In₄P₂AsSb (#115) / MACE-MPA-0 (machine-learned potential) (remark: without LO-TO splitting) / top zone-centre optical mode 296 cm⁻¹
BiIn₃O₆ (#146) / GGA-PBE / cell volume per atom 14.1 A^3/atom
HfSiO₄ (#216), -2.4% biaxial (001) strain at constant perpendicular cell length / SevenNet-l3i5 (machine-learned potential) / strain energy per atom 19.50 meV/atom / avg. in-plane stress (+ = tension) -5.801 GPa
Cs₂PbSnI₆ (#83), (001)-plane biaxial strain: -3.6% / GGA-PBEsol / out-of-plane strain normal to (001) 1.759 %